Simulation summary

| Compound | Case | Functional | As-As internuclear distance across the new bond in the optimized product structure [Å] | d_H-Si (new bond, final state) [Å] |
|---|---|---|---|---|
| clean Si(001)-(2×1) surface | reaction AsH3(g) → AsH2* + H* (dissociative adsorption; AsH2 goes to the As atom and H to the Si atom) at the two atoms of one dimer (bare Si and bare As), in-plane supercell area 2.36 nm² | r²SCAN+rVV10 | 2.44 | 1.49 |